RPBE//r2SCAN+rVV10 gives the reaction HCl(g) → HCl(surface, split or whole) on β-Si3N4(10-10) (4.5 NH2 nm⁻², 4.5 NH nm⁻²) covered with 3.0 nm⁻² of adsorbed HCl (A = 1.32 nm² per surface cell) (remark: not checked against measurements) a ΔEr averaged over coverage from 0 to this value of -0.81 eV and a coverage-averaged reaction energy, 1.5 nm⁻² → this coverage of -0.71 eV.
HSE06 on r2SCAN geometries predicts that an O atom (bonded to 3 In and 1 Zn; 2.61 Å from the defect) at an O vacancy holding two H (charge 0; as one H on metal and a hydroxyl; the missing O was bonded to 3 In; nearest metals In at 2.0 Å, In at 2.2 Å, In at 2.3 Å, Zn at 3.0 Å and In at 3.2 Å) in amorphous form of InGaZnO4 (remark: such values missed their lab check; a learned potential made the glass; includes a lasting rearrangement of the glass) has a ¹⁷O quadrupole coupling constant (C_Q) of 1.76 MHz.
DFT (r2SCAN) gives Ni at the bcc Mo Σ11 (332)[1-10] symmetric tilt boundary (solute on the Mo site 1.9 Å away from the interface plane, boundary area of 0.93 nm² per solute atom) (remark: this method missed its lab check) a solute binding energy relative to a substitutional site in bulk Mo, negative if bound of -1.18 eV.
ωB97X-D3(BJ) predicts that the gas-phase silylation Rh(Me-amd)(CO)2 + Si2H6 → Rh(SiH3)(CO)2 + SiH3N(C(CH3)(NCH3))(CH3) (Me-amd: N,N'-dimethylacetamidinate) has a reaction entropy ΔSr (298 K, 1 bar) of 25.7 J/(mol K) and a ΣZPE(products) − ΣZPE(reactants) of 3.2 kJ mol⁻¹.
HSE06 on r2SCAN+rVV10 geometries gives Lu-doped tetragonal (P42/nmc) HfO2 with Lu on 6.25% of cation sites and compensating vacancies on 1.56% of O sites (epitaxially strained to the (001) plane of the polar phase at -2% biaxial strain, in its own lowest-energy orientation, single Hf30Lu2O63 SQS) (remark: not checked against measurements) a calculated energy gap (counting any defect levels) of 5.93 eV.
ωB97M-V//r2SCAN+rVV10 predicts that the reaction Ga* + F* + C2H6(g) → Ga(C2H5)* + HF(g) at the added Ga atom (originally bonded to 6 F) on GaF3(01-12) with one added GaF3 unit (2.01 nm² cell) (remark: not checked against measurements) has a reaction energy of the ligand uptake step of 0.46 eV.
HSE06 on r2SCAN+rVV10 geometries predicts that antipolar orthorhombic (Pbca) Hf0.5Zr0.5O2 with Lu on 6.25% of the cation sites and compensating vacancies on 1.56% of the O sites (clamped to the polar phase's (111) plane at 0% biaxial strain, in its own lowest orientation, one quasi-random Hf15Zr15Lu2O63 cell) (remark: not checked against measurements) has an E_HOMO − E_HOMO(polar Pca2_1 film), anion-aligned of -0.10 eV and a conduction band minimum relative to that of the polar Pca21 film (aligned at the anions) of 0.03 eV.
r2SCAN ΔSCF predicts that an O atom (bonded to 1 W at 2.00 Å and 2 Zr at 2.09 to 2.12 Å; 3.4 Å from the defect's centre; 2.1 Å into the orthorhombic Hf0.5Zr0.5O2 from the electrode's outer plane that the polarization points towards) at C on O's site (in the electrode's outer plane that the polarization points towards) in a stack of orthorhombic Hf0.5Zr0.5O2 between W(001) electrodes with 6.0 more O per nm² (remark: atoms' shifts narrowly missed their lab check; one small model of the interface; the stack has a lower, rebuilt form; atoms move off their sites; the oxide's binding energies are probably too high) has an O 1s XPS peak position in binding energy (EF = 0, calibrated to one measured peak) of 530.75 eV.
TASK on r2SCAN+rVV10 geometries predicts that a zero-bias junction of FE Hf0.5Zr0.5O2(001) (Pca2_1) with N-terminated TiN(111) on both sides (8 cation planes thick, ordered alloy, rock-salt TiN strained to fit the film, abrupt single-domain model, polarization counted from cubic fluorite, with 1/2 O added for each outermost cation at its top interface, at the bottom electrode) (remark: the same calculation in r2SCAN+rVV10 missed its lab check; an electrode reconstructed; includes any change in the interface's bonding) has a switching-induced shift of the electron injection barrier (P away from minus toward the electrode) of -2.29 eV.
rev-vdW-DF2 predicts that an ordered monolayer of the thiol C6H5F9S (R-SH → RS* + ½ H2, R = 1H,1H,2H,2H-perfluorohexyl) on clean Al(111) (coverage 2.9 molecules nm⁻², 1 per surface cell) (remark: this kind of calculation missed its lab check) has a d_SAM (top uncoated-surface atom to top adsorbate atom, excl. H) of 8.2 Å.
RPBE on r2SCAN geometries gives cobalt diffusion by exchange with a vacancy in cubic platinum dialuminide (PtAl2) (Fm-3m, #225) (Al-site substitutional–vacancy pair, vacancy also on the Al site) a magnetic moment of the cobalt atom in the minimum-energy configuration of 0 μB.
hybrid DFT (HSE06) predicts that the Li_{i}–Li_{Ga} pair in gallium mononitride (GaN) (charge 0, spin 1/2, about Cs symmetry, nucleus: Li with 3 N at 1.96 to 2.05 Å, 1 Li at 2.03 Å and 4 Ga at 2.43 to 2.62 Å, part of the defect, 1.96 Å from the atom with the most spin) has a p-orbital spin population in the atom's PAW sphere of 0.004 electrons.
HISS gives a V_N–2H complex near the interface of Si3N4 on the polar GaN faces (GaN(0001)/a-Si3N4, Ga face, interface 1, distance 1.5 Å into a-Si3N4) (remark: one site in one model; a metastable level in HSE06; its rebonding leaves an atom further out short of a bond; the same calculation in HSE06 missed its lab check) a trap energy ET − EV for the +1/0 transition, with respect to the GaN valence band of 3.66 eV and a trap energy ET − EV for the 0/-1 transition, with respect to the GaN valence band of 2.62 eV.
HSE06 ΔSCF on r2SCAN+rVV10 geometries predicts that a W atom (in F4H3N2W; bonded to 4 F and 2 N, and to O of the surface) of the adsorbed product of the step O-WF5* + N2H4 → O-WF4(NHNH2)* + HF (earlier: WF6 binds at O-H and loses F as HF) on α-cristobalite SiO2(101) with 4.9 single silanols per nm² (coverage 0.61 per nm²) (remark: not checked against measurements; the product may have lower forms; less sure, as electrons probably drifted into a level that the hole pulls down; less sure for a transition metal in a compound) has a tungsten 4f7/2 core-electron binding energy shift (ΔCEBE) from W bonded to 6 F in gaseous WF6 of -3.47 eV.
r2SCAN with half a core hole predicts that an O atom (neighbours Zn at 2.01 Å (which has 4 O), In at 2.09 Å (4 O), In at 2.24 Å (5 O), In at 2.28 Å (6 O); 2.61 Å from the defect) at an O vacancy (charge 0; the missing O was bonded to 3 In and 1 Zn; nearest metals Zn at 1.6 Å, In at 2.1 Å, In at 2.3 Å, In at 2.8 Å and In at 2.9 Å) in In-Ga-Zn oxide (amorphous, 5:1:6 metal atomic ratio) (remark: such values missed their lab check; a learned potential made the glass) has an O K-edge onset energy relative to that of the same atom in the defect-free cell of -0.48 eV and a ΔE_centroid (O K-edge XAS, relative to the same atom without the defect) of -0.33 eV.
rev-vdW-DF2 gives a heterobilayer with ZrS2 on top of polar CuGaP2Se6 (√3×√3/1×1 supercell, twist angle 30°, polar layer strained to match, its polarization pointing toward ZrS2, which is on its Cu side) (remark: not checked against measurements) a valence band offset (VBO) of ZrS2 measured upward from the polar layer's valence band edge of -0.873 eV, a vacuum-aligned VBM of ZrS2 (vacuum taken below the polar layer) of -6.725 eV, an E_CBM(ZrS2) − E_CBM(polar layer) of -0.634 eV and an E_CBM(ZrS2) − E_vac(below the polar layer) of -5.600 eV.
LAK on r2SCAN geometries gives an In atom (bonded to 6 O; 3.98 Å from the defect) at an O vacancy (charge +2; the missing O was bonded to 3 In and 1 Ga; nearest metals In at 2.2 Å, In at 2.3 Å, In at 2.5 Å, Ga at 2.6 Å and Ga at 3.1 Å) in In-Ga-Zn oxide (amorphous, 2:1:3 metal atomic ratio) (remark: such values missed their lab check, which had only other elements; a learned potential made the glass) a ¹¹⁵In NMR quadrupolar coupling parameter C_Q of 197 MHz.
r2SCAN+rVV10//rev-vdW-DF2 gives the reaction Al(MeCp)Cl* → AlCl* + (MeCp)* on Al-terminated D023-ZrAl3(110) (remark: the same calculation in rev-vdW-DF2 missed its lab check) an activation energy (Ea) relative to the adsorbed reactant state of 0.46 eV.
RPBE//rev-vdW-DF2 gives the reaction 5 Al(CH3CH(CH2)CH3)3(g) + NiCp2(g) → NiAl3(s) + 2 Al(CH3CH(CH2)CH3)2Cp(g) + 11 CH3C(CH2)CH3(g) + 11/2 H2(g) (remark: this method missed its lab check, putting depositions too far uphill) an electronic contribution to the reaction energy of 2.35 eV, a ΔG_rxn (200 °C, each gas at 1 bar) of -7.95 eV, a ΔG_rxn (300 °C, each gas at 1 bar) of -9.77 eV and a ΔG_rxn (400 °C, each gas at 1 bar) of -11.60 eV.
TASK on r2SCAN geometries predicts that Si3Ge:C (P-4m2, [C] = 1.9×10²⁰ cm⁻³, 0.521% of Si sites) (ordered alloy, periodic neutral dopants, site beside 4 Si, r2SCAN lattice of the undoped material, site symmetry -42m, SOC not included) (remark: not checked against measurements; another form is close in energy, and other methods may prefer it) has an energy of the conduction valley at 0.33 of the way from Γ to Z relative to the band edge in the undoped host of 0.254 eV and a shift on doping of the conduction valley located 0.33 of the way from Γ to Z relative to the conduction band minimum of 0.013 eV.
ωB97M-V/C-PCM//B3LYP-D4 predicts that the aqueous cleavage of the Si-H bond of SiH2(NH2)-H (a cluster model of hydrogen-rich nitride or polysilazane) by HF (microsolvated by 3 additional waters, etchant at 1 mol L⁻¹, second alternative to the lowest-energy path found, associative mechanism) (remark: this method missed its lab check) has an effective activation Gibbs energy at 25 °C (maximum rise above the lowest preceding minimum, reactants included) of 125.8 kJ mol⁻¹.
DFT (r2SCAN) gives tin diffusion by exchange with a vacancy in cubic hafnium(IV) carbide (HfC) (Fm-3m, #225) (Hf-site substitutional–vacancy pair, vacancy also on the Hf site) (remark: not checked against measurements; a lower resting form isn't counted) a binding energy of the solute–vacancy pair (positive values mean binding) of 1.42 eV.
PBEsol on r2SCAN geometries gives a K_{Ta} center in trigonal ditantalum carbide (Ta2C) (P-3m1, #164) (chemical-potential range limited by precipitation of the pure elements or by vacancies forming spontaneously, without other compounds as competing phases) (remark: not checked against measurements) a heat of solution of bulk potassium at the Ta-rich limit of 7.62 eV and a heat of solution of bulk potassium at the C-rich limit of 6.62 eV.
r2SCAN on HSE06 geometries predicts that a Cr_{Al} center in alpha-aluminum(III) oxide (R-3c, #167) (charge +2, spin 1/2, about C1 symmetry, nucleus: O with 1 Cr at 1.68 Å and 3 Al at 1.99 to 2.23 Å, 1.68 Å from the atom with the most spin) (remark: the sign means little, as η is near 1) has a ¹⁷O NQCC of 1.55 MHz.
r2SCAN+rVV10 gives the band of the O-H stretch of hydrogen-bonded OH bonded to two Hf (one mode per cell) at the reacting site before the step O-H* + SiMe3(NMe2) → O-SiMe3* + HNMe2 on amorphous HfO2 surface carrying 6.7 × 10¹⁴ OH/cm² (A_cell = 1.2 nm²) (remark: such values missed their lab check in r2SCAN+rVV10; one small patch, and a learned potential made the glass) a harmonic frequency of 3528 cm^-1 and a harmonic band position after H → D exchange of 2570 cm^-1.
RPBE gives W diffusion in Cu (bulk) (remark: the same calculation in r2SCAN missed its lab check) a substitutional W energy relative to the most stable W site there of 0.00 eV and an E(W_Cu + V_Cu pair) − E(most stable W state there) of 0.97 eV.
RPBE//r2SCAN+rVV10 gives the reaction GaH(g) → GaH* (adsorption of a growth species) on clean InN(11-20) (1.40 nm² cell) (remark: not checked against measurements) an Ead (< 0 for a bound adsorbate) of -1.93 eV.
PBE0-D3(BJ)//ωB97X-D3(BJ) gives the gas-phase ion-pair formation e⁻ + Y(NMe2)2(OH) → Y(NMe2)(OH)⁺ + NMe2⁻ + e⁻ (remark: not checked against measurements) a thermodynamic threshold energy at 0 K of 8.29 eV.
r2SCAN + harmonic transition-state theory predicts that Cl migration by the interstitial mechanism in Hf (P63/mmc) (in the slowest direction, along [001]) (remark: not checked against measurements) has a log₁₀ D (D in m²/s) at 100 °C of -35.7, a log₁₀ D (D in m²/s) at 400 °C of -22.5, a log₁₀ D (D in m²/s) at 800 °C of -16.3, an Arrhenius activation energy Ea of diffusion at 400 °C of 2.20 eV and a log10 of the diffusion pre-exponential factor D0 (m²/s) at 400 °C of -6.0.
harmonic transition-state theory on rev-vdW-DF2 predicts that the reaction Al(N(CH3)2)Cl2* → AlCl2* + N(CH3)2* on Al/Cu-terminated θ-CuAl2(101) (remark: this method missed its lab check on barriers) has a base-10 logarithm of the forward reaction rate constant in s⁻¹ at 200 °C of 6.8, a base-10 logarithm of the forward reaction rate constant in s⁻¹ at 300 °C of 8.0, a base-10 logarithm of the forward reaction rate constant in s⁻¹ at 400 °C of 8.8, a log10 kb (s⁻¹ per site, unit coverages) at 300 °C of 11.3 and a base-10 logarithm of the reactive sticking coefficient at 300 °C of 0.0.
DFT (r2SCAN) predicts that N on O's site near the interface of monoclinic HfO2(001) on amorphous SiO2 (0.5 Å deep, m-HfO2 side of interface 2, 2×Hf + 1×Si coordinated site) (remark: one site in one model; shallow levels aren't counted) has a lowest-energy charge state with the Fermi level at the valence-band maximum of monoclinic HfO2 of 2 e and a thermodynamically stable charge q with EF at EC of monoclinic HfO2 of -1 e.
r2SCAN on r2SCAN+rVV10 geometries gives a surface Ti atom (bonded to 5 N, and to In of the adsorbate; 0.1 Å below the adsorbate-free surface's top heavy atom; one of 2 alike) beside the adsorbed product of the step InMe2* → InMe* + Me* (earlier: InMe3 dissociates at its bond to Me) on bare, unpassivated (100) TiN (coverage = 0.86/nm2) (remark: the program warned about the relaxation's electronic state; the product may have lower forms) a Bader charge on Ti in the ground state of 1.76 e, a Bader atomic charge q(Ti) in the core-hole final state, hole charge counted of 1.38 e and a spread of initial-state Ti 2p3/2 binding-energy shifts over like sites (maximum minus minimum) of 0.18 eV.